DFT results

We ran B3LYP on cubic Si29C3 [I-43m, #217] (nonmagnetic calculation) and found that its calculated lowest direct bandgap is 1.48 eV and its ρ_calc is 2.40 g cm⁻³.
We ran DFT-r2SCAN on NiNb2O6 [P42/mnm] and found that its calculated bandgap is 2.23 eV. When NiNb2O6 (columbite-type orthorhombic, Pbcn) is measured, the band gap is 2.2 eV.
When triclinic PtIn12V3O28 [P1, #1] is calculated with DFT-r2SCAN, the K0 is 161 GPa.
We ran DFT-r2SCAN on tetragonal Gd2Zn [I4/mmm, #139] and found that its elastic shear modulus is 30 GPa and its E-modulus is 75 GPa.